Simulation summary

Task: estimate the r²SCAN+rVV10 result for TiCl4 on the (111) face of fluorinated bixbyite In2O3 with 10.1 F/nm² (coverage 0.56 per nm², intact) (remark: distant slab atoms move, so it may depend on the cell's size; one of several forms of this termination; at best metastable, as a reacted form is lower in r2SCAN+rVV10; a bond of the surface opens).
Answer: shortest Cl-In bond length between adsorbate and surface 2.51 Å, shortest Ti-F bond length between adsorbate and surface 1.84 Å and maximum adsorption-induced Ti–Cl bond length change 0.321 Å